Calculations on W substituting for Ti in Sn2TiO4 (P42/mbc) (1 in 4) with DFT (r2SCAN) yield a lattice constant a of 8.620 Å, a lattice constant c of 5.836 Å, an avg. dopant–NN distance (6 neighbors) of 1.985 Å and a relative change in volume per atom of 0.510 %. With hybrid DFT (HSE06), we obtain for F substituting for O (next to 2 Ge and 1 Pd) in a sheet of Pd2GeO6 (1 in 30) a lattice constant a of 2.969 Å, a b of 15.52 Å, a thickness d from the bottommost to the topmost atom of 2.208 Å, an avg. dopant–NN distance (3 neighbors) of 2.149 Å and a change in the in-plane area per atom of 0.793 %. Calculations on Ti2NbHfC4 (Cm, monoclinic) with DFT (r2SCAN) yield a lattice constant a of 10.45 Å, a b of 3.149 Å, a lattice constant c of 5.446 Å, a ρ_calc of 7.814 g/cm^3, a ⟨dNN⟩ of 2.186 Å and a lattice parameter β (conventional cell) of 100.0 deg. With DFT (r2SCAN), we obtain for Sn substituting for Al in YAlGeO5 (Pbam) (1 in 4) a lattice constant a of 7.238 Å, a b of 8.496 Å, a lattice constant c of 5.733 Å, an avg. dopant–NN distance (6 neighbors) of 2.037 Å and a relative change in volume per atom of 4.091 %. Calculations on the Cu_{Li} defect in lithium indium tungstate (C2/c, monoclinic) (substituted fraction x = 1/4) with DFT (r2SCAN) yield a lattice constant a of 9.591 Å, a b of 11.66 Å, a lattice constant c of 4.952 Å, an avg. dopant–NN distance (4 neighbors) of 2.080 Å and a relative change in volume per atom of 0.060 %. Calculations on MnTlSbI6 (P312, trigonal) with DFT (r2SCAN) yield a lattice constant a of 7.643 Å and a lattice constant c of 7.615 Å. Calculations on In3GaAl2As6 (Cm) with DFT (r2SCAN) yield a lattice constant a of 13.80 Å, a b of 4.157 Å and a lattice constant c of 11.79 Å. With DFT (r2SCAN), we obtain for SrCaAg (C2/m) a lattice constant a of 13.24 Å, a b of 4.386 Å, a lattice constant c of 8.995 Å, a ρ_calc of 3.675 g/cm^3, a ⟨dNN⟩ of 3.143 Å and a lattice parameter β (conventional cell) of 125.4 deg. With DFT (r2SCAN), we obtain for LaOs2B2 (Fddd) a lattice constant a of 6.585 Å, a b of 9.178 Å and a lattice constant c of 10.18 Å. Calculations on ULi2N2 (P-3m1, trigonal) with DFT (PBEsol) yield a lattice constant a of 3.448 Å and a lattice constant c of 5.480 Å. Calculations on the Cd_{Sn} defect in SnAuZr6 (Pm-3, cubic) (substituted fraction x = 1/4) with DFT (r2SCAN) yield a lattice constant a of 5.560 Å, an avg. dopant–NN distance (12 neighbors) of 3.119 Å and a relative change in volume per atom of -0.173 %. With r2SCAN+rVV10, we obtain for CoCl3 (R-3) a lattice constant a of 5.714 Å, a lattice constant c of 16.80 Å, a ρ_calc of 3.466 g/cm^3, a ⟨dNN⟩ of 2.236 Å and an avg. interlayer spacing of 5.602 Å. With DFT (PBEsol), we obtain for the Rh_{Pt} defect (4-fold site) in Pt3CoLa2Ge4 (C222, orthorhombic) (substituted fraction x = 1/9) a lattice constant a of 6.054 Å, a b of 6.066 Å, a lattice constant c of 10.05 Å, an avg. dopant–NN distance (4 neighbors) of 2.438 Å and a relative change in volume per atom of -0.448 %. With DFT (r2SCAN), we obtain for the Zn_{Ga} defect (site 1 of 5) in AlGa5As4Sb2 (P3m1, trigonal) (substituted fraction x = 1/20) a lattice constant a of 4.092 Å, a lattice constant c of 20.43 Å, an avg. dopant–NN distance (4 neighbors) of 2.463 Å and a relative change in volume per atom of -0.365 %. With DFT (r2SCAN), we obtain for CaLaFeSnO6 (Pc) (remark: not the ground state) a lattice constant a of 5.548 Å, a b of 5.659 Å and a lattice constant c of 9.643 Å. Calculations on Te substituting for As (site 1 of 2) in In6GaP5As2 (Cm) (1 in 6) with DFT (r2SCAN) yield a lattice constant a of 7.267 Å, a b of 4.196 Å, a lattice constant c of 24.22 Å, an avg. dopant–NN distance (4 neighbors) of 2.869 Å and a relative change in volume per atom of 2.000 %.